DFT results

We ran ωB97X-D3(BJ) on the gas-phase ligand exchange Hf(N(CH3)2)3Cp + AlCl3 → Hf(N(CH3)2)3Cl + AlCpCl2 and found that its Hf-C distance (reacting bond in the first reactant) is 2.51 Å, its Hf-C Mayer bond order (reacting bond in the first reactant) is 1.60, its Hirshfeld charge on the Hf in the first reactant is 0.63 e, its Al-Cl distance (reacting bond in the second reactant) is 2.07 Å, its Al-Cl Mayer bond order (reacting bond in the second reactant) is 1.27 and its Hirshfeld charge on the Al in the second reactant is 0.54 e.
We ran ωB97X-D3(BJ) on the transition state of the gas-phase reaction Hf(CH3)2Cp2 + HOSiH2OSiH2OH → Hf(OSiH2OSiH2OH)(CH3)2Cp + CpH (singlet path, step 2 of 2; path: direct proton transfer from the second OH; second reactant: a molecular model of a pair of neighbouring silanols; surface modeled: silica) and found that its Hf-C distance (bond that the reaction breaks) is 3.30 Å, its Hf-C Mayer bond order (bond that the reaction breaks) is 0.23, its H-O distance (shorter bond that the reaction breaks) is 1.20 Å, its H-O Mayer bond order (shorter bond that the reaction breaks) is 0.46, its H-O distance (longer bond that the reaction breaks) is 5.08 Å and its H-O Mayer bond order (longer bond that the reaction breaks) is 0.00.